First-principles data

crystal, case, functional, remark, change in electron Schottky barrier height on polarization reversal (P away from minus toward the electrode) [eV]
metal-ferroelectric-metal stack of (111)-oriented Pca2_1 Hf0.5Zr0.5O2 and Rh(111) electrodes at zero bias, "6 cation planes thick, ordered alloy, fcc Rh strained to fit the film, abrupt single-domain model, polarization counted from cubic fluorite, with 1/2 O added and 1/2 H added for each outermost cation at its top interface, at the top electrode", RPBE on r2SCAN+rVV10 geometries, the same calculation in r2SCAN+rVV10 missed its lab check; includes any change in the interface's bonding, -0.25
short-circuited Mo(110)/Hf0.5Zr0.5O2(001)/Mo(110) capacitor with a polar Pca2_1 film, "8 cation planes thick, ordered alloy, bcc Mo strained to fit the film, abrupt single-domain model, polarization counted from cubic fluorite, with V in place of all the outermost cations and 1/2 O added for each outermost cation at its top interface, at the bottom electrode", spin-polarized r2SCAN+rVV10 on geometries relaxed without spin, the same calculation in r2SCAN+rVV10 missed its lab check; sensitive to spin; includes any change in the interface's bonding, 0.23
short-circuited TiN(111)/Pca2_1-Hf0.5Zr0.5O2(001)/TiN(111) heterostructure with each electrode terminated by its Ti plane, "8 cation planes thick, ordered alloy, rock-salt TiN strained to fit the film, abrupt single-domain model, polarization counted from cubic fluorite, with W in place of the metal of the electrode's first plane at its top interface, at the bottom electrode", spin-polarized r2SCAN+rVV10 on geometries relaxed without spin, the same calculation in r2SCAN+rVV10 missed its lab check; includes any change in the interface's bonding, 0.57